Calculated properties

formula & space group & system & functional & remark & result \\
\hline
fluorite-type chromium dihydride & - & hafnium substituting for chromium, sublattice concentration 1/8 & AM05 & not the ground state; doubtful: it includes the strain energy of another functional's geometry & substitutional energy -1.5 eV \\
monoclinic SnGe$_2$STe$_2$ & Cm & (010) surface plane, slab thickness = 4.2 Å & WC & doubtful: it includes the strain energy of another functional's geometry & surface energy 0.3 J/m^2 \\
orthorhombic ordered SnS$_{1.5}$Te$_{0.5}$ & Imm2 & (110) surface plane, slab thickness = 10.9 Å & PBE & - & electron affinity χ 5.4 eV \\
rhombohedral ZnCoO$_3$ & R$\bar{3}$ & nickel substituting for zinc, sublattice concentration 1/8 & PBEsol & - & total magnetization of the cell 5.999 Bohr magnetons; largest on-site spin moment 0.674 Bohr magnetons \\
tetragonal Ag$_3$Mg & I4/mmm & (100) surface plane, slab thickness = 6.1 Å & revPBE+D3(BJ) & - & DOS near E$_F$ (about ±0.2 eV) 0.320 states/eV per atom \\
orthorhombic LaAsTe & Pnma & neutral arsenic vacancy, pure-element reservoirs, 24-atom supercell & PBE & doubtful: it includes the strain energy of another functional's geometry & E$_{form}$ 1.5 eV \\
monoclinic GeHfSiO$_6$ & P2 & - & MACE-MPA-0 (machine-learned potential) & - & E$_f$ -2.7 eV per atom \\
rhombohedral GaS (gallium(II) sulfide) & R$\bar{3}$m & free-standing 2D crystal, 3-layer & rev-vdW-DF2 & - & energy of cleavage 0.3 J/m^2 \\
monoclinic SnGeSi$_8$C$_{10}$ & Pm & - & HSE06 & - & theoretical bandgap energy 1.9 eV \\
monoclinic gallium(III) oxide & - & (100) surface plane, slab thickness = 11.9 Å & vdW-DF2 & - & E$_{vac}$ − E$_{VBM}$ 7.4 eV \\
orthorhombic V$_2$NbWO$_8$ & Pmmm & - & PBE & - & E$_f$ -2.3 eV per atom \\
AuFeCr2Te6 & R3 & neutral Cr vacancy (7-fold site), 30-atom cell & rVV10 & - & average outward movement of the atoms coordinating the defect site -0.111 angstrom; largest displacement of a host atom 1.132 angstrom \\